With r2SCAN+rVV10//rev-vdW-DF2, we obtain for CH3C(C)OH(ads) → CH3C(C)O(ads) + H(ads) on the Ru(0001) surface (remark: the same calculation in rev-vdW-DF2 missed its lab check) an activation barrier relative to the adsorbed reactant of 0.67 eV.

Calculations on a Mo atom (in Cl2HMoO; bonded to O, H and 2 Cl, and to Si of the surface) of reacted MoO2Cl2 (split into Cl2HMoO (with H from the slab, on Si) and O (on Si)) on Si(100)-(2×1), with one H on each dimer atom (coverage 0.85 per nm²) with r2SCAN on r2SCAN+rVV10 geometries (remark: other products may be lower; less sure, as electrons probably drifted into a level that the hole pulls down) yield a final-state Bader charge of Mo, including the core-hole charge of 1.34 e and an extra electrons in the adsorbate's Bader volumes with the core hole relative to the ground state (overestimate of charge transfer) of 0.80.

Calculations on the gas-phase dissociative electron attachment e⁻ + MoCl4(OtBu) → MoCl3(OtBu) + Cl⁻ with r2SCAN-D4//ωB97X-D3(BJ) (remark: not checked against measurements) yield a thermochemical threshold at 0 K of -0.97 eV.

With r2SCAN + transition-state theory with r2SCAN vibrations, we obtain for the Zr vacancy on Al-terminated L12 Al3Zr(110) (ideal cut, lowest-energy termination) (remark: this method missed its lab check on pure metals' adatoms; a lower path may exist) a lg D_defect (D in cm²/s, 300 °C, along [001]) of -26.3, a common logarithm of the surface mass-transport product δD (cm³/s) for diffusion along [001] in stoichiometric material at 100 °C of -65.5, a common logarithm of the surface mass-transport product δD (cm³/s) for diffusion along [001] in stoichiometric material at 300 °C of -45.2 and a common logarithm of the surface mass-transport product δD (cm³/s) for diffusion along [001] in stoichiometric material at 400 °C of -39.5.

Calculations on wurtzite AlN doped with 8.33% La on the cation sites ((0001)-oriented film at -1% biaxial strain, single Al44La4N48 special quasirandom structure) with r2SCAN+rVV10 yield a crystal volume per cation-sublattice site of 21.91 Å³, a c/a lattice parameter ratio of 1.622, a ū (cell-averaged internal parameter) of 0.3799 and an average biaxial film stress σf (compressive negative) of -4.2 GPa.

Calculations on a wurtzite Al0.67Sc0.33N(0001) thin-film capacitor with its top and bottom Pt(111) electrodes shorted together (8 cation planes thick, ordered alloy with zigzag chains of the rarer cation, fcc Pt strained to fit the film, single domain, with 1 N added for each outermost cation at its top interface, polarized away from the top interface, planes counted from the interface that the polarization points away from) with r2SCAN+rVV10 (remark: not checked against measurements; an interface reacted) yield a cation–anion polar displacement along the film normal in cation plane 7 of 0.50 angstrom and a cation–anion polar displacement along the film normal in cation plane 8 of 0.55 angstrom.

With rev-vdW-DF2//r2SCAN+rVV10, we obtain for the reaction Y* + F* + Hhfac(g) → Y(hfac)* + HF(g) at a top Y atom (originally bonded to 8 F) on YF3(010) (1.66 nm² cell) (remark: not checked against measurements) a reaction energy for uptake of the ligand of -0.08 eV.

With r2SCAN-D4//ωB97X-D3(BJ), we obtain for the reaction SiF(NH2)(g) + e⁻ → SiF⁺(g) + NH2(g) + 2e⁻ (remark: not checked against measurements) a thermochemical threshold at 0 K of 12.03 eV.

With ωB97M-V/C-PCM//B3LYP-D4, we obtain for the aqueous cleavage of the Si-O bond of SiF2-O in the ring SiF2O(SiH2O)4 (a cluster model of SiO2) by water (helped by H3PO4) (3 further explicit waters, etchant at 1 mol/L, associative path) (remark: this method missed its lab check; the change with temperature is unreliable) a decadic logarithm of the Eyring–Polanyi rate per bond in s⁻¹ at 80 °C with etchant at 1 mol dm⁻³ of 0.5 and a decadic logarithm of the Eyring–Polanyi rate per bond in s⁻¹ at 160 °C with etchant at 1 mol dm⁻³ of 0.6.

Calculations on the etch step CCl4(g) → CCl3 (near the surface, with no covalent bond to it) + Cl (on 3 Mo) (CCl4 breaking its C-Cl bond) on monolayer MoS2, with one top S in 16 missing (1.40 nm² cell) with rev-vdW-DF2//r2SCAN+rVV10 (remark: not checked against measurements; the path was followed in a higher electronic state) yield an energy of the product relative to the separated reactants of -0.52 eV.

With r2SCAN ΔSCF on r2SCAN+rVV10 geometries, we obtain for an O atom (bonded to H and C) of gaseous trifluoroacetic acid (CF3COOH) (isolated gas-phase molecule) an EB(O 1s) (E_vac = 0, calibrated to one experimental line) of 541.36 eV, a shift in O 1s core ionisation energy relative to oxygen attached to 2 H in H2O gas of 1.46 eV, an initial-state contribution to the oxygen 1s chemical shift from oxygen with 2 bonded hydrogen neighbours in H2O vapour of 2.46 eV and an O 1s final-state shift (screening part only) vs. O bonded to 2 H in H2O(g) of -1.00 eV.

Calculations on an O atom (bonded to 1 In and 2 Ga at 1.90 to 2.14 Å) in amorphous In-Ga-Zn oxide (In:Ga:Zn = 1:4:1) (defect-free, quenched sample 2) with LAK on r2SCAN geometries (remark: such values missed their lab check; a learned potential made the glass) yield a NQCC C_Q for ¹⁷O of 3.33 MHz.